Sn4Sb3Te (Cmmm), neutral Sb interstitial, 32-atom cell | r²SCAN | greatest distance moved by any host atom: 1.315 angstrom
TiMo3S7Te (P3m1), neutral O at an interstitial site, supercell of 36 atoms | rVV10 | greatest distance moved by any host atom: 0.579 angstrom
La2ZrPd9 (P4/mmm), neutral native Pd interstitial, supercell of 24 atoms | r²SCAN | greatest distance moved by any host atom: 1.026 angstrom
Zr5Cu3 (P4/mmm), neutral H at an interstitial site, supercell of 32 atoms | r²SCAN (remark: doubtful: the cells may differ in a second way, such as a distortion that only some of them made, so their differences needn't come from the stated change) | greatest distance moved by any host atom: 0.298 angstrom
LiHg2AlSe4 (I-4), neutral native Al interstitial, supercell of 40 atoms | r²SCAN | greatest distance moved by any host atom: 0.918 angstrom
Ag3As2O8 (P-1), neutral Li interstitial, 26-atom cell | r²SCAN | greatest distance moved by any host atom: 0.731 angstrom
YB (Cmcm), neutral H at an interstitial site, supercell of 36 atoms | r²SCAN | greatest distance moved by any host atom: 0.087 angstrom
SnGe13 (P1), neutral native Ge interstitial, supercell of 28 atoms | r²SCAN | greatest distance moved by any host atom: 0.193 angstrom
Au5SiSb (P4/mmm), neutral native Si interstitial, supercell of 28 atoms | GGA-PBEsol | greatest distance moved by any host atom: 1.477 angstrom
anti-PbCl2-type caesium sulfide, neutral Kr at an interstitial site, supercell of 48 atoms | r²SCAN | greatest distance moved by any host atom: 2.117 angstrom
Ba2AuCu (Pmc21), neutral Cu vacancy, 32-atom cell | r²SCAN | greatest distance moved by any host atom: 0.202 angstrom
Au5Sb3 (Pmm2), neutral missing Sb atom (site 1 of 3), supercell of 32 atoms | GGA-PBEsol (remark: doubtful: a reported test of magnetic order or of stability may not show what is said of it) | greatest distance moved by any host atom: 1.248 angstrom
PtPd2Te6 (P-3m1), neutral C at an interstitial site, supercell of 36 atoms | r²SCAN | greatest distance moved by any host atom: 1.186 angstrom
Sr3MoO6 (R-3), neutral native Sr interstitial, supercell of 40 atoms | HSE06 | greatest distance moved by any host atom: 0.932 angstrom
FeNi2GeO6 (R3), neutral native Ge interstitial, supercell of 40 atoms | r²SCAN | greatest distance moved by any host atom: 2.792 angstrom
CaScSe2 (P4/nmm), neutral C at an interstitial site, supercell of 32 atoms | r²SCAN | greatest distance moved by any host atom: 0.790 angstrom